At the DFT (PBEsol) level, ScInN2 (space group R-3m) (remark: doubtful: it includes the strain energy of another functional's geometry) shows a relative energy E_rel (reference: P-3m1 ordering) of 20.06 meV per atom.
According to BLYP+D3, Mg2ZnO3 (space group P63/mmc) (remark: doubtful: it includes the strain energy of another functional's geometry) has a relative energy E_rel (reference: P-3m1 ordering) of -4.198 meV per atom.
According to hybrid DFT (HSE06), monoclinic CaCl4Mg (space group C2/m, no. 12) (ordering with C2/m symmetry, 67% of pairs unlike) (remark: doubtful: it includes the strain energy of another functional's geometry) has a relative energy E_rel (reference: P-3m1 ordering) of -17.96 meV per atom.
At the SCAN level, hexagonal Mo2N3Nb (space group P-6m2, no. 187) (remark: doubtful: it includes the strain energy of another functional's geometry) shows a relative energy E_rel (reference: P-3m1 ordering) of 2.575 meV per atom.
According to DFT (PBEsol), hexagonal AlCHfNb (space group P63mc, no. 186) (remark: doubtful) has a relative energy E_rel (reference: P-3m1 ordering) of -21.27 meV per atom.
According to DFT (PBE), TiWAlC (space group P-6m2) (P-6m2 order with 0% unlike pairs) (remark: doubtful: it includes the strain energy of another functional's geometry) has a relative energy E_rel (reference: P-3m1 ordering) of 17.57 meV per atom.
According to DFT (LDA), WMoTe4 (space group P3m1) (remark: doubtful: it includes the strain energy of another functional's geometry) has a relative energy E_rel (reference: P-3m1 ordering) of -0.132 meV per atom.